Calculations on Be2Al4GeSiN8 (P1, no. 1) with r2SCAN yield a total magnetic moment per atom of 0.00 μB per atom.

Calculations on Sr2CoRh2 (P-3m1) with r2SCAN yield a total magnetic moment per atom of 0.00 μB per atom.

Calculations on VCrAl (I4mm, no. 107) with r2SCAN yield a total magnetic moment per atom of 0.00 μB per atom.

With r2SCAN, we obtain for AlZrMoS5 (R3m) (remark: the magnetic order is undecided) a total magnetic moment per atom of 0.02 μB per atom.

With r2SCAN, we obtain for B3C3N2 (P-4m2, no. 115) a total magnetic moment per atom of 0.00 μB per atom.

With r2SCAN, we obtain for Ti7B12 (Immm) a total magnetic moment per atom of 0.00 μB per atom.

With r2SCAN, we obtain for CaGa2Te4 (I422, no. 97) a total magnetic moment per atom of 0.00 μB per atom.

Calculations on CsInI4 (P21/c) with HSEsol yield a total magnetic moment per atom of 0.00 μB per atom.

With r2SCAN, we obtain for ScGaAl2O6 (Cm, no. 8) a total magnetic moment per atom of 0.00 μB per atom.

Calculations on Sn2NbTe6 (P2/m, no. 10) with r2SCAN+rVV10 yield a total magnetic moment per atom of 0.00 μB per atom.

With r2SCAN, we obtain for Zn4MoN4 (P-421m, no. 113) a total magnetic moment per atom of 0.00 μB per atom.

With HSE06, we obtain for Na15Zr8ClO24 (Cm, no. 8) a total magnetic moment per atom of 0.00 μB per atom.

With r2SCAN+rVV10, we obtain for ScSiS3 (R-3, no. 148) a total magnetic moment per atom of 0.00 μB per atom.

Calculations on HfN (P63/mmc) with r2SCAN yield a total magnetic moment per atom of 0.00 μB per atom.

Calculations on AuGeNbO5 (Cm, no. 8) with r2SCAN yield a total magnetic moment per atom of 0.00 μB per atom.

With r2SCAN, we obtain for NbBe12 (I4/mmm) a total magnetic moment per atom of 0.00 μB per atom.

With r2SCAN+rVV10, we obtain for Ni2ZrS4 (P4122, no. 91) a total magnetic moment per atom of 0.00 μB per atom.

Calculations on MgScAlO4 (R3m, no. 160) with r2SCAN yield a total magnetic moment per atom of 0.00 μB per atom.

Calculations on InC2 (P21/c) with r2SCAN+rVV10 yield a total magnetic moment per atom of 0.00 μB per atom.

With r2SCAN+U, we obtain for Li5Fe4SiO4(PO4)3 (P1, no. 1) a total magnetic moment per atom of 0.00 μB per atom.

Calculations on MgCrC2O6 (P-1) with r2SCAN+U+rVV10 yield a total magnetic moment per atom of 0.00 μB per atom.

Calculations on Na3CoO(CO3)2 (P1, no. 1) with r2SCAN+U yield a total magnetic moment per atom of 0.00 μB per atom.

Calculations on AgPtAuO2 (P2/m, no. 10) with r2SCAN yield a total magnetic moment per atom of 0.00 μB per atom.

With r2SCAN+rVV10, we obtain for Ag3RuCl6 (Pna21, no. 33) (remark: the magnetic order is undecided) a total magnetic moment per atom of 0.10 μB per atom.